Calculated properties

Task: estimate the SevenNet-0 (machine-learned potential) result for FeNiHf₂O₆ (R3) (+4.5% biaxial (0001) strain at constant perpendicular cell length).
Answer: strain energy per atom 50.19 meV atom⁻¹ and average in-plane normal stress (+ tensile, − compressive) 14.26 GPa

Task: estimate the non-SCC DFTB (tight binding) result for beta-quartz SiO₂ (sheared by +3% between the [112̄0] and [11̄00] axes).
Answer: strain energy per atom 2.033 meV atom⁻¹ and shear stress 1.674 GPa

Q: What does PET-OMat-S (machine-learned potential) give for SnSi₆C₇ (R3m) (-2% biaxial strain parallel to (0001))?
A: The strain energy per atom is 14.02 meV atom⁻¹ and the average in-plane normal stress (+ tensile, − compressive) is -10.50 GPa.

Q: What does DFT-PBE give for HfWO₅ (Pm) (+1.5% strain applied along the [100] axis)?
A: The strain energy per atom is 1.166 meV atom⁻¹ and the σ (uniaxial, tension positive) is 1.896 GPa.

Q: What does MACE-MPA-0 (machine-learned potential) give for BiRuO3 (R3c) (-1.2% uniaxial strain along [0001])?
A: The strain energy per atom is 0.410 meV atom⁻¹ and the σ (uniaxial, tension positive) is -0.834 GPa.

Task: estimate the PET-OMat-S+D3(BJ) (machine-learned potential) result for ScAlO₃ (Cm) (-1.5% biaxial strain parallel to (100)).
Answer: strain energy per atom 3.425 meV atom⁻¹ and average in-plane normal stress (+ tensile, − compressive) -3.239 GPa

Q: What does RPBE give for AlN (F-43m) (+1% uniaxial strain along [001])?
A: The strain energy per atom is 0.630 meV atom⁻¹ and the σ (uniaxial, tension positive) is 1.898 GPa.

Q: What does GFN1-xTB (tight binding) give for Ge₇Sn (P3m1) (+1.5% biaxial strain parallel to (0001))?
A: The strain energy per atom is 3.770 meV atom⁻¹ and the average in-plane normal stress (+ tensile, − compressive) is 1.622 GPa.